Task: estimate the r2SCAN+rVV10//rev-vdW-DF2 result for CHF2 adsorbed on the Rh (111) facet (remark: the same calculation in rev-vdW-DF2 missed its lab check; the slab's lower magnetic state isn't used).
Answer: ΔE_f (vs. HF(g), CH4(g), H2(g)) 1.72 eV

Q: What does r2SCAN give for an interstitial N2 molecule in amorphous InGaZnO4 (at a site beside a void where it rests at charge 0 as an N2 molecule, with N bonded to In at 2.54 Å, and N bonded to no metal, Fermi level at the conduction band minimum, against N2 gas) (remark: a learned potential made the glass; not checked against measurements; without dispersion; one site in one model)?
A: The ΔE_f (charge 0) is 1.19 eV.

Task: estimate the rev-vdW-DF2 result for CHCHCCHCHO adsorbed on the Ru (0001) facet (remark: this method missed its lab check).
Answer: ΔE_f (vs. CH4(g), H2O(g), H2(g)) 4.17 eV

Q: What does HSE06 (relaxed in HSE06) give for an interstitial N2 in amorphous InGaZnO_x (In:Ga:Zn = 1:3:2) (at a site beside a void where it rests at charge 0 as an N2 molecule, with N bonded to no metal, and N bonded to no metal, Fermi level at the conduction band minimum, against N2 gas) (remark: a learned potential made the glass; not checked against measurements; without dispersion; one site in one model)?
A: The ΔE_f (charge 0) is 1.21 eV.

Task: estimate the rev-vdW-DF2 result for Ta(NH3)F4 on N-terminated ε-TaN(10-11) (remark: this method missed its lab check).
Answer: formation energy taking Ta(s), HF(g), NH3(g) and H2(g) as the reference states -8.44 eV

Task: estimate the optB88-vdW//rev-vdW-DF2 result for (CH3)3CN adsorbed on Mo(321) (remark: the same calculation in rev-vdW-DF2 missed its lab check).
Answer: ΔE_f (vs. CH4(g), NH3(g), H2(g)) 0.74 eV

Task: estimate the r2SCAN+rVV10//rev-vdW-DF2 result for HCO adsorbed on Mo/Si-terminated tetragonal MoSi2(110) (remark: the same calculation in rev-vdW-DF2 missed its lab check).
Answer: ΔE_f (vs. CH4(g), H2O(g), H2(g)) 0.77 eV

Q: What does r2SCAN+rVV10//rev-vdW-DF2 give for SiClI(ads) on NbSi2(10-12) with Si termination (remark: the same calculation in rev-vdW-DF2 missed its lab check; some starts fell apart, so it may be short-lived)?
A: The formation energy referenced to gas-phase HCl, SiH4, HI and H2 is -2.37 eV.

Task: estimate the optB88-vdW//rev-vdW-DF2 result for adsorbed Al(N(CH3)2)I on Al3Ti(110) with Al termination (remark: the same calculation in rev-vdW-DF2 missed its lab check).
Answer: formation energy with Al(s), CH4(g), NH3(g), HI(g) and H2(g) as reference species -1.61 eV

Q: What does optB88-vdW//rev-vdW-DF2 give for CH2CHCH adsorbed on the Hf/N-terminated HfN(100) surface (remark: the same calculation in rev-vdW-DF2 missed its lab check)?
A: The energy of formation from CH4(g) and H2(g) is 2.42 eV.

Q: What does HSE06 give for near-interface oxygen vacancy in a-HfO2/a-In3GaZn2O8 (5.5 Å into the amorphous In3GaZn2O8 from interface 2, at a site bonded to 1 Ga + 1 In + 1 Zn, Fermi level at the VBM of amorphous In3GaZn2O8, against O2 molecules) (remark: one site in one model; a nearby site is lower; a lower state of another sort isn't counted; not converged with the cell's size; a lower structure may be missing; not checked against measurements)?
A: The ΔE_f, charge state +2 is -1.74 eV.

Task: estimate the RPBE result for an Al vacancy in the (331) surface of fcc Al (ideal cut) (remark: not checked against measurements).
Answer: formation energy relative to the bulk 0.11 eV

Q: What does optB88-vdW//rev-vdW-DF2 give for CH3CH2CH(ads) on TaSi2(10-12) with Si termination (remark: the same calculation in rev-vdW-DF2 missed its lab check)?
A: The energy of formation from CH4(g) and H2(g) is 1.70 eV.

Q: What does r2SCAN+rVV10//rev-vdW-DF2 give for Ti(NH3)Br2 adsorbed on the N/Ti-terminated TiN(100) surface (remark: the same calculation in rev-vdW-DF2 missed its lab check)?
A: The formation energy taking Ti(s), HBr(g), NH3(g) and H2(g) as the reference states is -5.20 eV.

Q: What does RPBE//rev-vdW-DF2 give for SiCl2I(ads) on NiSi2(111) with Si termination (remark: the same calculation in rev-vdW-DF2 missed its lab check)?
A: The formation energy referenced to gas-phase HCl, SiH4, HI and H2 is -2.22 eV.

Q: What does HISS give for near-interface oxygen vacancy in a-HfO2/a-Al2O3 (5.2 Å into the amorphous HfO2 from interface 2, at a site bonded to 4 Hf, Fermi level at the VBM of amorphous HfO2, against O2 molecules) (remark: one site in one model; a lower structure may be missing; not checked against measurements)?
A: The ΔE_f, charge state +2 is -2.10 eV.

Task: estimate the r2SCAN+rVV10//rev-vdW-DF2 result for the cyclo-CH(SiI2)CHCHCHCH adsorption structure on CoSi(100) with Co/Si surface termination (remark: the same calculation in rev-vdW-DF2 missed its lab check; a bond is so stretched that an adsorbate may be little more than its pieces; the slab's lower magnetic state isn't used).
Answer: formation energy referenced to gas-phase HI, SiH4, CH4 and H2 1.43 eV

Task: estimate the HSE06 result for the N_O defect in a-In-Ga-Zn-O with a cation ratio of In:Ga:Zn = 2:1:1 (at an O site originally bonded to In at 2.02 Å, In at 2.06 Å, In at 2.12 Å, Fermi level at the conduction band minimum, against ½N2 and ½O2) (remark: a learned potential made the glass; not checked against measurements, and a related check on crystals missed; a single hole may be bound too weakly; one site in one model).
Answer: ΔE_f (charge 0) 4.83 eV

Task: estimate the r2SCAN+rVV10//rev-vdW-DF2 result for Ir(CH2CHCH2) adsorbed on Ir(111) (remark: the same calculation in rev-vdW-DF2 missed its lab check).
Answer: formation energy with Ir(s), CH4(g) and H2(g) as reference states 3.06 eV

Q: What does optB88-vdW//rev-vdW-DF2 give for atomic C adsorbed on Al/Ni-terminated NiAl(110) precovered with 4.3 CO per nm² (0.94 nm² cell) (remark: the same calculation in rev-vdW-DF2 missed its lab check on clean surfaces)?
A: The energy of formation from CH4(g) and H2(g) is 2.26 eV and the change in adsorption energy relative to the clean surface (positive = weaker binding) is 0.25 eV.

Task: estimate the DD-PBE0 result for the F_O defect in a-In-Ga-Zn-O with a cation ratio of In:Ga:Zn = 5:1:6 (at an O site originally bonded to In at 2.03 Å, Zn at 2.05 Å, In at 2.09 Å, Zn at 2.44 Å, Fermi level at the conduction band minimum, against ½F2 and ½O2) (remark: a learned potential made the glass; not checked against measurements; one site in one model).
Answer: ΔE_f (charge +1) -1.16 eV and ΔE_f (charge -1) 0.17 eV

Task: estimate the RPBE//rev-vdW-DF2 result for Al(Me-amd)(C2H5) adsorbed on Al-terminated RuAl(100) (Me-amd: N,N'-dimethylacetamidinate) (remark: the same calculation in rev-vdW-DF2 missed its lab check).
Answer: formation energy taking Al(s), CH4(g), NH3(g) and H2(g) as the reference states 6.05 eV

Q: What does rev-vdW-DF2 give for SiHOH adsorbed on Si-terminated Mo5Si3(110) (remark: this method missed its lab check)?
A: The ΔE_f (vs. H2O(g), SiH4(g), H2(g)) is -1.62 eV.

Q: What does HISS give for amorphous indium zinc oxide (1:3 In:Zn) with one O replaced by F (at an O site originally bonded to Zn at 1.96 Å, Zn at 1.96 Å, Zn at 2.00 Å, Zn at 2.05 Å, Fermi level at the conduction band minimum, against ½F2 and ½O2) (remark: a learned potential made the glass; not checked against measurements; one site in one model)?
A: The ΔE_f (charge +1) is -0.60 eV.

Q: What does r2SCAN+rVV10//rev-vdW-DF2 give for SiH2Cl adsorbate on the silicon-terminated (112) face of tetragonal-phase WSi2 (remark: the same calculation in rev-vdW-DF2 missed its lab check)?
A: The ΔE_f (vs. SiH4(g), HCl(g), H2(g)) is -1.80 eV.

Q: What does RPBE//rev-vdW-DF2 give for CH3CH2CHC adsorbed on W(110) (remark: the same calculation in rev-vdW-DF2 missed its lab check)?
A: The energy of formation from CH4(g) and H2(g) is 3.39 eV.

Task: estimate the r2SCAN result for interstitially incorporated H close to where the HfO2/SiO2 stack meets a strained Si0.75Ge0.25(001) layer pseudomorphic to Si (0.4 Å into the Si0.75Ge0.25 from interface 4, the lower (001) face of Si0.75Ge0.25 against SiO2, bonded to 2 Si at charge +1, bonded to 1 Si at charge -1, Fermi level at the VBM of Si0.75Ge0.25, against H2 molecules) (remark: one site in one model; not checked against measurements).
Answer: ΔE_f, charge state +1 0.80 eV and ΔE_f, charge state 0 1.27 eV

Q: What does HISS give for an N vacancy near the interface of Al2O3 on GaN(0001) (6.1 Å into the GaN from interface 2, the N face, (000-1), of GaN against Al2O3, at a site bonded to 4 Ga, Fermi level at the VBM of GaN, against N2 molecules) (remark: one site in one model; not converged with the cell's size; not checked against measurements)?
A: The ΔE_f, charge state +3 is -1.23 eV.

Task: estimate the DD-PBE0 result for amorphous In-Zn-O (In:Zn = 1:1) containing one interstitial O2 molecule (at a site beside a void where it rests at charge 0 as a triplet O2 molecule, with O bonded to Zn at 2.39 Å, and O bonded to Zn at 2.46 Å, Fermi level at the conduction band minimum, against O2 gas) (remark: a learned potential made the glass; not checked against measurements, and a related check on crystals missed; without dispersion; one site in one model).
Answer: ΔE_f (charge 0) 1.45 eV and ΔE_f (charge -1) 0.53 eV

Q: What does RPBE//rev-vdW-DF2 give for single-atom Si adsorbate on the Co(0001) facet (remark: the same calculation in rev-vdW-DF2 missed its lab check)?
A: The energy of formation from SiH4(g) and H2(g) is -0.11 eV.

Q: What does r2SCAN give for interstitial H near the interface of amorphous Al2O3 on amorphous SiO2 (4.9 Å into the amorphous Al2O3 from interface 2, bonded to 1 O at charge +1, bonded to 2 Al at charge -1, Fermi level at the VBM of amorphous Al2O3, against H2 molecules) (remark: one site in one model; not checked against measurements)?
A: The ΔE_f, charge state +1 is -2.24 eV.

Task: estimate the r2SCAN result for amorphous indium zinc oxide (5:1 In:Zn) with one O replaced by Cl (at an O site originally bonded to In at 2.04 Å, In at 2.11 Å, In at 2.15 Å, Fermi level at the conduction band minimum, against ½Cl2 and ½O2) (remark: a learned potential made the glass; not checked against measurements; one site in one model; in a larger cell the conduction band may take its electrons; includes a lasting rearrangement of the glass).
Answer: ΔE_f (charge -1) 4.27 eV